wurtzite GaN, N-site vacancy, charge 0, spin 1/2, about Cs symmetry, nucleus: N with 4 Ga at 1.94 to 1.95 Å, 3.82 Å from the atom with the most spin, mean of 2 alike; DD-PBE0 on HSE06 geometries (remark: the sign means little, as η is near 1); quadrupole coupling eQVzz/h of ¹⁴N: 0.30 MHz